Simulation summary

Ba4BiSb3O10 [P1] by HSE06 -> calculated E_gap 2.78 eV
AgLa2 [P4/mmm] by r2SCAN -> mean atomic volume 30.9 A^3/atom